We ran TPSSh on Al2Se3 [Pna21] (uniaxial [100] strain of +0.8%) and found that its calculated minimum direct band gap is 1.828 eV. Experimentally, unstrained Al2Se3 (defect wurtzite, P63mc) has a band gap of 3.1 eV (300 K).
We ran r2SCAN on Nb2PtPd3 [Pmm2] and found that its volume per atom is 15.7 Å^3/atom.
When SrCu2O2 [I41/amd] ((100) in-plane biaxial strain of -1.5%) is calculated with PBEsol, the conduction-band effective mass is 0.28 m_0.
We ran PBEsol on Mn5P3 [I4/mcm] and found that its DOS within ~0.4 eV of EF is 1.072 states/eV per atom, its spin polarization near EF is -10.56 %, its shear modulus (VRH average) is 62.64 GPa, its Young's modulus (Voigt–Reuss–Hill average) is 164.6 GPa, its second-order elastic constant C11 is 215.3 GPa and its second-order elastic constant C12 is 73.46 GPa.
We ran HSE06 on La4Zn4Al3In [Pm] and found that its calculated bandgap energy is 0.00 eV.
We ran Tersoff (force field) on Ge3Si [P21/m] (-1% biaxial strain in the (001) plane) and found that its lowest zone-center optical phonon frequency (negative if imaginary) is 108.2 cm^-1.
When VMo3B4 [Cmc21] (40% unlike-species pairs, Cmc21 ordering) is calculated with optB88-vdW, the calculated bandgap energy is 0.00 eV.
When C10H8N6 [P21/c] (+3.38% shear strain between [100] and [010]) is calculated with rVV10 (remark: doubtful), the reciprocal of the direction-averaged inverse hole effective mass is 3.123 m_0.
We ran WC on InAl2BN4 [P2/m] and found that its calculated minimum direct band gap is 1.557 eV.
When MgAg3 [Pmmn] is calculated with TM (remark: doubtful: it includes the strain energy of another functional's geometry), the E_form is -0.12 eV/atom.
We ran BEEF-vdW on Pt7AlGe2 [I4/mmm] and found that its E_form is -0.47 eV/atom.
When YScSn6 [P4/mmm] is calculated with r2SCAN, the calculated density is 6.983 g cm⁻³, the mean distance to the closest neighbouring atom is 3.247 Å, the lattice parameter a is 4.671 Å, the cell parameter along the c axis is 9.222 Å and the mean distance between the tin site and the 12 closest atoms is 3.289 Å.
When La2FeAlSe6 [Fm-3m] is calculated with PET-OMat-S (machine-learned potential), the E_form is -0.96 eV/atom.
When CsCu2P [I41/amd] (pressurized to 0.5 GPa) is calculated with r2SCAN (remark: doubtful), the reciprocal of the direction-averaged inverse hole effective mass is 0.853 m_0.
We ran HSE06 on BaPd2Sb2 [I4/mmm] (uniaxial [100] strain of +1.2%) and found that its DOS within ~0.2 eV of EF is 0.358 states/eV per atom.
When Pb3SnS4 [P4/mmm] (P4/mmm order) is calculated with HSE06 (remark: doubtful: it includes the strain energy of another functional's geometry), the energy difference ΔE with respect to the Pmn21 ordered configuration is 13.94 meV per atom.